Computed values

[rev-vdW-DF2] SiH2 adsorbed on the Si-terminated Mo3Si(110) surface pre-covered by 4.4 Cl nm⁻², lateral cell area: 1.35 nm²: shortest silicon-silicon bond from adsorbate to surface = 2.34 Å, nearest-neighbour Si_ads–Mo_surf distance = 2.47 Å, nearest-neighbour H_ads–Mo_surf distance = 1.84 Å, longest silicon-hydrogen bond length in the adsorbate = 1.70 Å
[rev-vdW-DF2] SiH2CH3 on Si-terminated tetragonal MoSi2(112) in the presence of preadsorbed iodine (5.6 × 10¹⁴ atoms/cm²), lateral cell area: 1.24 nm² (remark: the layer rearranges into a higher form than its reference, and a lower one may exist; the search may have missed a lower arrangement of the layer): shortest silicon-silicon bond from adsorbate to surface = 2.49 Å, nearest-neighbour Si_ads–Mo_surf distance = 2.57 Å, nearest-neighbour H_ads–Si_surf distance = 1.66 Å, C–H bond length in the adsorbate = 1.10 Å, C–Si bond length in the adsorbate = 1.88 Å, longest silicon-hydrogen bond length in the adsorbate = 1.68 Å
[rev-vdW-DF2] SiHCl2 on Si-precovered (15.6 nm⁻²), Si-terminated NiSi2(111), lateral cell area: 1.15 nm² (remark: the surface itself rearranges; the layer rearranges into a lower form than its reference): shortest silicon-silicon bond from adsorbate to surface = 2.34 Å, Cl–Si bond length in the adsorbate = 2.07 Å, Si–H bond length in the adsorbate = 1.49 Å